Computed values

| Formula | Space group | System | Functional | Result |
|---|---|---|---|---|
| HfSnO4 | Cmmm | -1% uniaxial strain along [010] | GGA-PBE | lattice parameter a 6.840 Å; lattice constant b 6.829 Å; unit-cell parameter c 3.233 Å; D_calc 7.943 g cm⁻³; avg. NN distance r_NN 2.087 Å; minimum first-shell distance around O 2.084 Å |
| RuCoInAl | P4mm | - | GGA-PBE | density of states within about 0.2 eV of the Fermi energy 0.734 states/eV per atom; average Fermi velocity 2.960 10⁵ m/s |